1. NiPt (space group Amm2), +1% uniaxial strain along [001]: MEAM (force field) volume per atom 13.1 A^3/atom